Compound & Symmetry & System & Method & Electron work function [eV] \\
\hline
Th2Al2C3(010) surface & Pnnm & 17.3 Å thick film & optPBE-vdW & 3.38 \\
CaRuAsF(100) surface & P4/nmm & 8.1 Å thick film & vdW-DF & 3.48 \\
Hf3O(11-20) surface & P6_322 & 8.3 Å thick film & r²SCAN+D3(BJ) & 3.50 \\
Fe5GaAl4(110) surface & P4/mmm & 6.0 Å thick film & DFT-PBEsol & 4.81 \\
Zr2CoSi & Pmc21 & (010) surface, 15.9 Å film & DFT-PBEsol & 3.85 \\
MgHf2Ni2 & - & (100)-oriented film, film thickness ~7 Å, plane indexed on the ordered lattice, Sc replacing the outermost Hf atoms & DFT-HSE06 & 3.57 \\
Au3InSbBi(010) surface & P2_1/m & 4.1 Å thick film & DFT-r2SCAN & 4.40 \\
MgYPt2(110) surface & P4/mmm & 9.8 Å thick film & rVV10 & 3.92 \\